DFT results

Q: What does PBE0-D3(BJ) give for gaseous Bi(NiPr2)3?
A: The shortest Bi-N distance (centre to ligand) is 2.143 Å, the longest Bi-N distance (centre to ligand) is 2.154 Å, the intrinsic atomic orbital charge on the central Bi is 1.07 e and the Bader charge on the central Bi is 1.50 e.